Simulation summary

Formula; Symmetry; Case; Method; Remark; Density of states within about 0.2 eV of the Fermi level [states/eV per atom]
L10 NiCu; P4/mmm; (110) surface, 3.5 Å film; DFT (PBE); doubtful; 1.869